Formula & Symmetry & System & Theory & Remark & Result \\
\hline
InSbSe$_3$ & Pnma & (1 0 2) facet, Se termination above InSbSe & r²SCAN+rVV10 & - & filled surface states above valence top 0.11 eV; empty surface states below conduction bottom 0.27 eV; tensile surface stress averaged over directions 0.3 N/m \\
Ba2V2O7 & P-1 & (010) surface, ending in O over O, O, O and BaO & r2SCAN & - & filled surface states above valence top 0.41 eV; tensile surface stress averaged over directions 0.5 N/m \\
Nd$_3$CuSnS$_7$ & P6$_3$ & (11-20) facet, Nd termination above half a layer of Nd and 2 S & r2SCAN & 4f levels left out & filled surface states above valence top 0.19 eV; empty surface states below conduction bottom 0.47 eV; tensile surface stress averaged over directions 0.1 N/m \\
Rb3PO4 & Pnma & (010) surface, ending in Rb over O & r2SCAN & - & filled surface states above valence top 0.18 eV; tensile surface stress averaged over directions 0.5 N/m \\
RbGd2CuSe4 & Cmcm & (001) surface, ending in half a plane of RbCuSe over Se & r²SCAN+rVV10 & - & filled surface states above valence top 0.34 eV; tensile surface stress averaged over directions 0.2 N/m \\
Bi$_2$Pd(SeO$_3$)$_4$ & P2$_1$/c & (1 0 -1) facet, half a layer of Se$_2$O$_4$ termination above O, Bi, O, SeO, PdO$_2$, SeO, O, Bi, O, Se$_2$O$_4$ and O & r2SCAN & - & filled surface states above valence top 0.30 eV; tensile surface stress averaged over directions 0.5 N/m \\
Mg(ClO$_4$)$_2$·2H$_2$O & C2/m & (0 0 1) facet, O termination above Cl & r²SCAN+rVV10 & - & filled surface states above valence top 0.49 eV; tensile surface stress averaged over directions -0.2 N/m \\
MgBeSi2P4 & I-4 & (100) surface, ending in 2 P over MgBeSi2 & r2SCAN & - & filled surface states above valence top 0.51 eV; tensile surface stress averaged over directions 1.2 N/m \\
gahnite (zinc aluminate) & - & (1 1 1) facet, half a layer of Al termination above Zn & r2SCAN & - & filled surface states above valence top 0.87 eV; empty surface states below conduction bottom 3.31 eV; tensile surface stress averaged over directions -3.1 N/m \\
Ba$_2$P$_6$O$_{17}$ & P2$_1$ & (1 0 -1) facet, O (out of BaO) termination above half a layer of O, half a layer of O, P, O, Ba (out of BaO) and O & r2SCAN & - & filled surface states above valence top 1.20 eV; empty surface states below conduction bottom 1.10 eV; tensile surface stress averaged over directions 0.4 N/m \\
MgAu$_2$F$_8$ & P2$_1$/c & (0 0 1) facet, F termination above F and Au & r2SCAN & - & filled surface states above valence top 1.10 eV; tensile surface stress averaged over directions 0.5 N/m \\
Mg$_3$IrO$_6$ & R-3 & (11-20) facet, half a layer of Mg termination above O & r2SCAN & - & filled surface states above valence top 0.33 eV; tensile surface stress averaged over directions -0.3 N/m \\